{"compound": "Sn2Ge3Se2Te3", "space_group": "R3m", "system": "(11-20) surface, 4.2 Å film", "method": "HSE06", "calculated band-gap energy [eV]": 1.4}
{"compound": "CaAg2Se2", "space_group": "P-3m1", "method": "HSE06", "calculated widest gap in the density of states around EF [eV]": 1.500, "calculated HOMO-LUMO gap [eV]": 1.500}